r2SCAN meta-GGA gives the (001) surface of Mg2ZnSi2 (P2/c) (13.3 Å film) a surface energy γ of 0.77 J m-2. r2SCAN meta-GGA gives Al2Se3 (R3) a lattice parameter a of 6.702 Å and a lattice parameter c of 19.28 Å. r2SCAN meta-GGA predicts that a neutral Bi vacancy in YPtBi (F-43m) (24-atom cell, from the pure elements) has an energy of formation of 3.34 eV. DFT (PBEsol) predicts that the (11-20) surface of Al2PSb (R3m) (4.1 Å film) has an ionization energy of 5.58 eV. r2SCAN+D3(BJ) predicts that the (010) face of In₂GaAs₂Sb (Imm2, #44) (slab thickness = 12.9 Å) (remark: doubtful: it includes the strain energy of another functional's geometry) has a surface energy γ of 0.71 J m-2. DFT-LDA gives the Bi_Se defect in ordered InSe₀.₅S₀.₅ (P6̄m2, #187) (1-in-8 replacement) (remark: doubtful: the moment doesn't fit the electron count, so bands are partly filled on this k-mesh) a total magnetic moment per cell of 0.556 Bohr magnetons and a maximum site-projected spin moment of 0.257 Bohr magnetons. DFT (PBEsol) predicts that the (001) face of Ti₂NbCN₂ (Immm, #71) (slab thickness = 18.3 Å) has a surface energy γ of 2.70 J m-2. PBE+D3(BJ) gives the Sb_Se defect (next to 3 Hf) in HfSnS₂Se₂ (P3m1, #156) (x_Sb = 25%) a lattice parameter a of 3.670 Å, a lattice parameter c of 12.36 Å, an average distance from the dopant site to its 3 nearest neighbors of 3.035 Å and a volumetric strain based on volume per atom of 1.227 %. DFT-LDA gives the V_As⁰ defect (next to 3 Al and 1 Ga) in GaAl₂As₃ (P3m1, #156) (biaxially strained by +1% in the (0001) plane ({111} in cubic notation), cell of 54 atoms) (remark: doubtful) a total magnetic moment per cell of 0.247 Bohr magnetons and a maximum site-projected spin moment of 0.035 Bohr magnetons. MACE-MPA-0 (machine-learned potential) gives Ti₄Ge₂Ni₃Si₃ (C2, #5) an E_form of -0.41 eV per atom. DFT (PBE) predicts that the (112̄0) face of PtSeTe (P3m1, #156) (slab thickness = 9.8 Å) has a surface energy γ of 0.75 J m-2. DFT (PBEsol) gives Sc₃B₅As₈ (Pm, #6) an E_form of -0.21 eV per atom. r2SCAN meta-GGA gives the La_Mg defect (site 2 of 2) in ordered Mg₀.₅Zn₀.₅O (P3m1, #156) (x_La = 12.5%) a computed occupied-unoccupied gap of 0.000 eV. DFT (PBEsol) predicts that the (010) face of ordered Sc₀.₅In₀.₅N (C2/m, #12) (slab thickness = 8.1 Å) has a surface energy γ of 2.29 J m-2. WC gives the (110) face of CoNiAl₂ (P4/mmm, #123) (slab thickness = 8.2 Å) a computed Eg of 0.00 eV. MS2 predicts that the (111) face of cubic diamond (C) (H-terminated 14.4 Å slab) has a computed minimum direct energy gap of 3.122 eV. In the lab, bulk C (diamond, Fd-3m) shows a smallest direct gap of 7.12 eV (natural diamond, onset of direct absorption, optical absorption).